DFT results

r²SCAN predicts that the Si_Ru-C_i pair in Ru (P6_3/mmc) (supercell of 96 sites, pair distance 4.50 Å, 1 shared host neighbour, C with 6 neighbouring Ru) has a shortest C-Ru distance of 1.98 Å.